First-principles data

r2SCAN+rVV10 with HSE06 band edges gives Pt₃Sn(111) bonded to PbO(001) (litharge structure) an electron barrier of 0.82 eV.
r2SCAN predicts that RuB2 on c-BN(001) has an interface energy of 3.34 J/m².
r2SCAN+rVV10 gives Cm ScAl3N4(010) on P63/mmc Ru(10-11) (remark: an idealized interface; this method failed its lab check) an inverse interface capacitance with relaxed ions of -1.1 m²/F and an added equivalent oxide thickness with relaxed ions of -0.4 Å.
r2SCAN gives amorphous SiO₂/largely crystalline HfO₂ with a mixed oxide layer of 50% Ce and 50% Cs at 3.6×10¹⁴ cations/cm² (remark: a learned potential made the glass; this method failed its lab check) a threshold shift of -0.886 V, an added thickness of 1.763 Å and an energy per cation from its crystalline oxide of -0.905 eV.
HSE06 with spin–orbit coupling gives the junction between MgS₀.₈₇₅Se₀.₁₂₅ and GaP₀.₅Sb₀.₅, (110) orientation, at the in-plane lattice constant of Si₀.₀₃₁₂₅Ge₀.₉₆₈₇₅ a hole barrier from the first layer into the second of -2.797 eV, a computed first layer's gap of 4.237 eV and a computed second layer's gap of 1.034 eV.
r2SCAN+rVV10 with HSE06 band edges gives ZnTe(110) on top of InGaAs₂(100) [zincblende (110)], coincidence cell 3 (remark: this method missed its lab check) a valence offset (film less substrate) of -0.29 eV and a conduction offset (film less substrate) of 1.18 eV.
r2SCAN+rVV10 gives Co₂MnSi(111) deposited on YOF(0001) (remark: this method failed a lab check: work of separation) a work of separation of 1.09 J/m².
r2SCAN with HSE06 band edges predicts that largely disordered PbTi on amorphous ZrO2 (remark: a learned potential made the glass; doubtful) has a hole barrier of 4.096 eV.
r2SCAN gives Cl_i at the Ge/Si(110) heterointerface (0.8×10¹⁴ per cm²) (remark: another sort of site lies lower) a segregation energy (from the interior of Si) of -0.24 eV and a segregation energy (from the interior of Ge) of -0.01 eV.
r2SCAN+rVV10 gives Sn(100) bonded to YAlO₃(001) (orthorhombic perovskite structure) a spacing of 2.21 Å.
r2SCAN+rVV10 with HSE06 band edges predicts that Fd-3m Ge(100) on I4/mmm Na4OI2(001) has a valence offset (film less substrate) of 1.77 eV and a conduction offset (film less substrate) of -1.29 eV.
r2SCAN+rVV10 gives LaRh(010) deposited on ZrCoBi(100) (remark: this method failed a lab check: work of separation) a work of separation of 1.76 J/m².
r2SCAN gives Ga on InAlP₂(110) an interface energy of 0.46 J/m².
HSE06 with spin–orbit coupling gives the junction between GaAs₀.₉₃₇₅P₀.₀₆₂₅ and GaAs₀.₆₂₅P₀.₃₇₅, (001) orientation, at the in-plane lattice constant of GaAs an electron barrier from the first layer into the second of 0.166 eV, a hole barrier from the first layer into the second of 0.085 eV, a computed first layer's gap of 1.354 eV and a computed second layer's gap of 1.605 eV.
r2SCAN+rVV10 with HSE06 band edges gives a Td-MoTe₂ contact to ML SnSe₂ (remark: this method failed a lab check: a barrier's change between two contacts, against spectra) an electron barrier of 0.193 eV and a hole barrier of 1.242 eV.
r2SCAN with HSE06 band edges predicts that the amorphous ZrO₂–V₃Tc interface (remark: a learned potential made the glass; doubtful) has a hole barrier of 3.89 eV.
dielectric-dependent PBE0 predicts that amorphous Be₀.₉Ca₀.₁O/4H-SiC (remark: a learned potential made the glass) has a computed insulator gap of 7.730 eV.
r2SCAN+rVV10 with HSE06 band edges predicts that t-ZrO₂(101) on top of Ba₂PbO₄(112) has a valence offset (film less substrate) of -0.82 eV and a conduction offset (film less substrate) of 2.46 eV.
r2SCAN with HSE06 band edges gives W on GaP(110) (remark: this method failed a lab check: a barrier's change between two contacts on one III–V crystal; this method failed a lab check: a barrier's change between two nitrides or other such compounds on Si or Ge) an electron barrier of 1.10 eV and a hole barrier of 1.14 eV.
r2SCAN+rVV10 predicts that Fd-3m HfMo2(100) on I4/mmm Ca4Sb2O(001) has a shortest distance across of 2.85 Å and an interface dipole of 0.64 eV.
r2SCAN+rVV10 with HSE06 band edges predicts that the ZrSiSe(001)/PbSb₂O₆(101̄2) interface (remark: this method failed a lab check: a barrier's change between two metals on one substrate) has an electron barrier of 0.54 eV and a hole barrier of 2.67 eV.
r2SCAN with HSE06 band edges gives V₂AlC on Si(111) (remark: this method failed its lab check) an electron barrier of 0.48 eV and a hole barrier of 0.64 eV.
r2SCAN with HSE06 band edges predicts that the amorphous ZrO₂–crystalline Ti₃MoN₄ interface, with 2 interfacial O atoms per nm² (remark: a learned potential made the glass; doubtful) has a hole barrier of 3.76 eV.
r2SCAN+rVV10 gives GeSe(100) deposited on hexagonal BN(0001) a work of separation of 0.34 J/m², a shortest distance across of 3.44 Å and an interface dipole of 0.27 eV.